Simulation summary

## Cu (111), bare, HfCl4 adsorbed, 0.88 nm² cell
r²SCAN+rVV10 results
d(Hf_ads–Cu_surf), shortest: 2.51 Å
d(Cl_ads–Cu_surf), shortest: 2.43 Å
maximum fractional increase in the molecule's Hf-Cl bond length upon adsorption: 8 %
net Bader charge of the adsorbed molecule: -0.30 e